DFT results

Nb$_{3}$Cr$_{2}$O$_{12}$ [P2$_{1}$2$_{1}$2]
functional: r²SCAN
density: 3.58 g/cm^3
ΔE vs. competing phases: 224 meV atom⁻¹
energy of cohesion: 5.89 eV per atom